Crystal  Space group  Method  Remark  Heat of formation [eV per atom]
Hg3PtSn8  Pm-3m, No. 221  DFT (r2SCAN)  -  0.09
LuTiAl6  P-6m2  PET-OMat-S (machine-learned potential)  -  -0.32
NaAuI2  P63/mmc, No. 194  DFT (PBEsol)  -  -0.70
Nb3Ni2  I4/mmm, No. 139  optB88-vdW  -  -0.12
Nb6SnIr  Pm-3, No. 200  SCAN  -  -0.37
LaTiTaO6  P-31c  MACE-MPA-0 (machine-learned potential)  -  -3.38
Cs2Zn2AsSb  P-6m2, No. 187  PET-OMat-S (machine-learned potential)  -  -0.38
Ge5C3  R3m  DFT (PBEsol)  -  0.47
CuFeI4  I-4, No. 82  MACE-MPA-0 (machine-learned potential)  not the ground state  -0.36
HfZrPtSe6  P3m1, No. 156  rev-vdW-DF2  -  -1.05
Nb2Mn3Si  R-3m, No. 166  DFT-LDA  doubtful: it includes the strain energy of another functional's geometry  -0.38
SrRu3Ga2  P6/mmm  AM05  -  -0.04
AgSn2  R-3m, No. 166  hybrid DFT (HSE06)  doubtful: it includes the strain energy of another functional's geometry  0.12
LaHfAu2Ga2  P-6m2, No. 187  PET-OMat-S (machine-learned potential)  -  -0.67
Fe3Pb  P63/mmc  MS-B86bl  -  0.22
TiCoCuIn  F-43m, No. 216  DFT (PBEsol)  -  -0.18